Calculated properties

crystal & space group & case & theory & result & measured \\
\hline
Ta2O5 & Cmmm & - & HSE06@PBE & computed bandgap 3.94 eV & Ta2O5 (phase not stated): band gap 3.9 eV \\
NbTa & Pm-3m & - & PBE & electronic density of states near the Fermi level (within about 0.2 eV) 1.504 states/eV per atom; average v$_{F}$ 5.250 10⁵ m/s; G$_{VRH}$ 49.25 GPa; Young's modulus (Voigt–Reuss–Hill average) 135.6 GPa; single-crystal elastic constant C11 254.1 GPa; single-crystal elastic constant C12 147.1 GPa & - \\
NbTaSc$_{2}$Se$_{6}$ & No. 146 & (0001)-plane biaxial strain: +3%, cell clamped out of plane & PBE & electronic density of states near the Fermi level (within about 0.2 eV) 0.585 states/eV per atom; energy relative to the unstrained structure 15.33 meV per atom; average in-plane stress (tensile positive) 3.411 GPa & - \\
GaSe & - & 2D form, +3% in-plane uniaxial strain perpendicular to the shortest lattice vector & PBE & average nearest-neighbor distance ⟨d$_{NN}$⟩ 2.486 Å; geometric thickness (center to center of the outermost atoms) 4.773 Å; shortest bond length from Se to its first coordination sphere 2.500 Å; largest Se–ligand distance in the first coordination shell 2.526 Å; transverse in-plane strain ε$_{trans}$ -0.597 % & - \\